First-principles data

- dinickel boride in I4/mcm, No. 140, Zn_{Ni} center, 1 out of 16: DFT-PBE density of states within about 0.4 eV of the Fermi level 0.564 states/eV per atom
- HfZrNb2O8 in I-42m, No. 121: DFT (LDA) (remark: doubtful) density of states within about 0.4 eV of the Fermi level 0.509 states/eV per atom
- CrTaSe4 in P-6m2, No. 187, neutral Vac_{Ta} center, 24-atom host supercell: rev-vdW-DF2 (remark: doubtful) density of states within about 0.4 eV of the Fermi level 0.386 states/eV per atom
- technetium in Fm-3m, No. 225, Mo_{Tc} center, 1 out of 27: DFT-PBE density of states within about 0.4 eV of the Fermi level 1.072 states/eV per atom
- YCl, sheet: DFT-PBE (remark: doubtful) density of states within about 0.4 eV of the Fermi level 1.084 states/eV per atom
- FeB-type titanium monosilicide, Hf_{Ti} center, Hf doping level: 6.25%: DFT-PBEsol density of states within about 0.4 eV of the Fermi level 0.395 states/eV per atom
- FePtPdNi in Pmmm, No. 47: LAK density of states within about 0.4 eV of the Fermi level 0.604 states/eV per atom, spin polarisation near the Fermi level -61.64 %, largest spin moment on one atom 3.531 μB
- Zr2Al in I4/mcm, No. 140, neutral C_{i} center, 24-atom host supercell: DFT-PBEsol density of states within about 0.4 eV of the Fermi level 0.973 states/eV per atom
- B19 TiPt in Pmma, neutral Pt vacancy, 32-atom cell: DFT-r2SCAN density of states within about 0.4 eV of the Fermi level 0.906 states/eV per atom
- TiTaAlC in P-3m1, No. 164, neutral Vac_{Ta} center, 32-atom host supercell: DFT-PBE density of states within about 0.4 eV of the Fermi level 0.377 states/eV per atom
- zirconium tribromide in P6_3/mcm, No. 193: DFT-r2SCAN (remark: doubtful) density of states within about 0.4 eV of the Fermi level 0.229 states/eV per atom
- WMoN2 in Pmc21: LDA (VWN) density of states within about 0.4 eV of the Fermi level 0.409 states/eV per atom